{"compound": "germanium (100) surface in the 2×1 reconstruction with one hydrogen atom at each end of every dimer", "system": "etch step (*Ge)2(*GeH)Ge• + CHF3(g) → (*Ge)2(*GeH)GeF + CHF2(g) (the dangling bond taking F from CHF3), supercell cross-section 1.28 nm²", "method": "HSE06-D3(BJ)//r²SCAN+rVV10", "remark": "its k-points omit Γ, so the gap may be too wide", "vacuum-aligned lowest unoccupied level of the product slab, free of gaseous products [eV]": -3.67}
{"compound": "α-cristobalite SiO2(101) with a single-silanol surface concentration of 4.9 × 10¹⁴ cm⁻²", "system": "reaction Zr-O-H* + Zr(NMe2)4 → Zr-O-Zr(NMe2)3* + HNMe2 (next cycle's ligand exchange; following O-H* + ZrCl4 → O-ZrCl3* + HCl and then O-ZrCl3* + H2O → O-ZrCl2(OH)* + HCl and then O-ZrCl2(OH)* + H2O → O-ZrCl(OH)2* + HCl and then O-ZrCl(OH)2* + H2O → O-Zr(OH)3* + HCl; the grafted Zr is bonded to one O and one OH of the surface), slab area 1.63 nm² per cell", "method": "HSE06-D3(BJ)//r²SCAN+rVV10", "lowest unoccupied energy level of the product slab with respect to vacuum, without any gaseous by-product [eV]": -1.26}
{"compound": "H-saturated Si(100)-2×1 (two H per dimer, one on each Si)", "system": "reaction Si-H* + InMe2(dmp) → Si-InMe(dmp)* + CH4 (ligand exchange on a hydrogen-ended surface; dmp = 3-dimethylaminopropyl), slab area 1.18 nm² per cell", "method": "HSE06-D3(BJ)//r²SCAN+rVV10", "remark": "its k-points omit Γ, so the gap may be too wide", "lowest unoccupied energy level of the product slab with respect to vacuum, without any gaseous by-product [eV]": -2.49}